crystal  symmetry  system  method  remark  formation enthalpy [eV]
Zr2CuSe4  I4_1/amd  neutral Zr vacancy, 28-atom supercell, elemental reference states  vdW-DF-cx  doubtful: it includes the strain energy of another functional's geometry  3.44